Computed values

formula; functional; interfacial energy [J/m²]
Ti₂Pd₃/SiGe (110); r²SCAN; 0.08
HfGe/4H-SiC (0001); r²SCAN; 1.90
TiSi2 on InAlP2(001); r²SCAN; 1.25
RuO2 on c-BN(001); r²SCAN; -1.36
Ti₅Si₃/Si (111), with interfacial Sb; r²SCAN; 1.17
Hf3Si2 on ZnTe(110); r²SCAN; 1.05
Ni₃Si/Si (111); r²SCAN; 0.60
Be/O-terminated diamond (001); r²SCAN; -5.11
Sb/InGaP₂ (110); r²SCAN; 0.59
ScRu/Si (110); r²SCAN; -0.42
Ni₃Sn₄/InGaAs₂ (110); r²SCAN; 0.77
BaSi₆/β-Ga₂O₃ (100); r²SCAN; -1.00
Sc₃In/O-terminated diamond (110); r²SCAN; -5.63
Ho on Cd2SeTe(001); r²SCAN; -2.60
Hf₅Sn₃/Ge (111); r²SCAN; 0.19
MgLa/AlGaAs₂ (110); r²SCAN; -2.66
Ni₃Ge/3C-SiC (110); r²SCAN; 2.15
RhSn₂/ZnSe (110); r²SCAN; 1.03
ZrCr₂/4H-SiC (000-1); r²SCAN; 0.28
ZrGa₂/AlGaN₂ (000-1); r²SCAN; 1.07
MoSi2 on Si(110), with segregated Al; r²SCAN; 1.62
ZrGa/ZnTe (001); r²SCAN; 0.08
LaSn₃/InAs (001); r²SCAN; -0.07
HfSn on ZnO(000-1); r²SCAN; -2.97